crystal	system	theory	remark	Hf 4f7/2 CLS relative to the substrate component [eV]
non-crystalline HfO₂ carrying 6.7 OH per nm² of surface	surface Hf atom (bonded to 6 O, and to Cl of the adsorbate; 3.0 Å below the adsorbate-free surface's top heavy atom) beside intact adsorbed AlMeCl2, adsorption density 0.84 nm⁻²	HSE06 ΔSCF on r2SCAN+rVV10 geometries	its lab check passed, but had no case like this; one small patch, and a learned potential made the glass; partly dissociated, with a bond stretched by over 18%; less sure for a transition metal in a compound	0.53